First-principles data

As2O3 (space group Fdd2, orthorhombic), gap: HSE06, wavelength: 589, thickness: 500 by r2SCAN+D4 -> theoretical Kane energy parameter of the lowest vertical band-to-band transition 0.18 eV
LiAuS (space group Cmme), gap: HSE06, wavelength: 589, thickness: 500 by r2SCAN+rVV10 -> theoretical Kane energy parameter of the lowest vertical band-to-band transition 0.78 eV
Na5LiSb2 (sodium lithium antimonide) (space group P-6m2, hexagonal), gap: HSE06, wavelength: 808, thickness: 500 by r²SCAN -> theoretical Kane energy parameter of the lowest vertical band-to-band transition 3.75 eV
LiBaAsP6 (space group P21/m, monoclinic), gap: HSE06, wavelength: 589, thickness: 500 by r²SCAN -> theoretical Kane energy parameter of the lowest vertical band-to-band transition 0.00 eV
NaLuS2 (sodium lutetium sulfide) (space group R-3m, rhombohedral), gap: HSE06, wavelength: 589, thickness: 500 by r²SCAN -> theoretical Kane energy parameter of the lowest vertical band-to-band transition 3.01 eV
chalcopyrite ZnSnP2, gap: HSE06, wavelength: 589, thickness: 500 by r2SCAN+rVV10 -> theoretical Kane energy parameter of the lowest vertical band-to-band transition 12.63 eV
BaYCuSe3 (barium yttrium copper selenide) (space group Cmcm, orthorhombic), gap: HSE06, wavelength: 589, thickness: 500 by r2SCAN+rVV10 -> theoretical Kane energy parameter of the lowest vertical band-to-band transition 0.00 eV
RbKP2O6 (space group C2), gap: HSE06, wavelength: 589, thickness: 500 by r²SCAN -> theoretical Kane energy parameter of the lowest vertical band-to-band transition 0.12 eV
K2PdBr6 (potassium palladium bromide) (space group Fm-3m, cubic), gap: HSE06, wavelength: 589, thickness: 500 by r2SCAN+rVV10 -> theoretical Kane energy parameter of the lowest vertical band-to-band transition 0.00 eV
Se6Br3Cl (space group P1, triclinic), gap: HSE06, wavelength: 589, thickness: 500 by r2SCAN+D4 -> theoretical Kane energy parameter of the lowest vertical band-to-band transition 0.04 eV
Y2Cu2SeS3 (space group P-1, triclinic), gap: HSE06, wavelength: 589, thickness: 500 by r2SCAN+D4 -> theoretical Kane energy parameter of the lowest vertical band-to-band transition 1.18 eV
CsBi2CuS4 (space group Cmc21), gap: HSE06, wavelength: 589, thickness: 500 by r2SCAN+rVV10 -> theoretical Kane energy parameter of the lowest vertical band-to-band transition 0.27 eV
SrH2 (strontium hydride) (space group Fm-3m, cubic), gap: HSE06, wavelength: 589, thickness: 500 by r²SCAN -> theoretical Kane energy parameter of the lowest vertical band-to-band transition 2.47 eV
Li5Fe3O8 (space group F222), gap: HSE06, wavelength: 589, thickness: 500 by r2SCAN+U -> theoretical Kane energy parameter of the lowest vertical band-to-band transition 0.02 eV
BaHgSe2 (space group Amm2), gap: HSE06, wavelength: 589, thickness: 500 by r2SCAN+rVV10 -> theoretical Kane energy parameter of the lowest vertical band-to-band transition 1.61 eV
TlLuF6 (thallium lutetium fluoride) (space group P-6, hexagonal), gap: HSE06, wavelength: 589, thickness: 500 by r2SCAN+rVV10 -> theoretical Kane energy parameter of the lowest vertical band-to-band transition 0.07 eV
B-type Dy2O3, gap: HSE06, wavelength: 589, thickness: 500 by GGA-PBE (remark: 4f levels left out) -> theoretical Kane energy parameter of the lowest vertical band-to-band transition 0.02 eV
La3Cu3Sb4 (lanthanum copper antimonide) (space group I-43d, cubic), gap: HSE06, wavelength: 589, thickness: 500 by r2SCAN+rVV10 -> theoretical Kane energy parameter of the lowest vertical band-to-band transition 0.34 eV
RbKO (rubidium potassium oxide) (space group Pnma, orthorhombic), gap: HSE06, wavelength: 589, thickness: 500 by r2SCAN+rVV10 -> theoretical Kane energy parameter of the lowest vertical band-to-band transition 0.00 eV
Tl2Ba2Se3 (space group R-3m), gap: HSE06, wavelength: 589, thickness: 500 by r2SCAN+rVV10 -> theoretical Kane energy parameter of the lowest vertical band-to-band transition 0.84 eV
Ti2SiO5 (space group I41/amd), gap: HSE06, wavelength: 589, thickness: 500 by r2SCAN+U -> theoretical Kane energy parameter of the lowest vertical band-to-band transition 0.00 eV
Cd2GeSiAs4 (space group I-4), gap: HSE06, wavelength: 827, thickness: 500 by r2SCAN+rVV10 -> theoretical Kane energy parameter of the lowest vertical band-to-band transition 4.67 eV
Li3CaVN3 (lithium calcium vanadium nitride) (space group C2/m, monoclinic), gap: HSE06, wavelength: 589, thickness: 500 by r2SCAN+rVV10 -> theoretical Kane energy parameter of the lowest vertical band-to-band transition 0.31 eV
BiSnBr2 (space group P21/m), gap: HSE06, wavelength: 589, thickness: 500 by r2SCAN+rVV10 -> theoretical Kane energy parameter of the lowest vertical band-to-band transition 0.63 eV